Q: What does PET-OMAD-S (machine-learned potential) give for cubic ordered Mg0.25Hg0.75Se (#215)?
A: The polycrystalline shear modulus in the Voigt-Reuss-Hill approximation is 14.14 GPa, the VRH-averaged elastic modulus E is 38.72 GPa, the maximum phonon frequency at Γ (simulation cell) is 267.3 1/cm, the mixing enthalpy with respect to F-43m MgSe and F-43m HgSe is 9.596 meV atom⁻¹, the Poisson's ratio (Voigt–Reuss–Hill average) is 0.369 and the longitudinal sound speed in the polycrystalline material is 3.128 km/s.

Q: What does G0W0+BSE give for 6H-SiC (#186) (+0.8% biaxial strain in the (0001) plane)?
A: The RI at 589 nm (incl. excitons) is 2.621.
Experiment gives unstrained SiC (α, 6H, P63mc) a refractive index of 2.67.